DFT results

the gas-phase dissociative ionization e⁻ + SiH(CF3) → SiH + CF3⁺ + 2 e⁻ by CCSD(T)//ωB97X-D3(BJ) (remark: not checked against measurements) → minimum energy thermochemically required for the reaction at 0 K 12.08 eV
aqueous [Ti(C3H6NO2)(OH)3(H2O)], distorted octahedral, singlet, ligand bound by 1 amine N and 1 carboxyl O; ligand, in any protonation state: β-alaninate by ωB97M-V/SMD//B3LYP-D4 with no outer waters → HOMO energy -10.088 eV, orbital energy of the possibly diffuse LUMO 0.531 eV, implicit solvation energy -193.1 kJ/mol, dipole moment 17.07 D
Ga(CH3)3 + AlH(CH3)2 → GaH(CH3)2 + Al(CH3)3 (gas-phase ligand exchange) by collision-limit rate theory on ωB97M-V//ωB97X-D3(BJ) (remark: not checked against measurements; no saddle was found, and the real rate may be far lower) → base-10 logarithm of an upper bound on the probability of reaction per collision (400 °C, high-pressure limit) -0.1
bare, unpassivated (100) TiN, C atom (in C2H6N; bonded to 3 H and N; one of 2 alike) of the adsorbed product of the step SiMe3(NMe2) → SiMe3* + NMe2*, coverage 0.86 per nm² by r²SCAN on r²SCAN+rVV10 geometries (remark: the product may have lower forms) → Bader charge on C in the ground state 0.39 e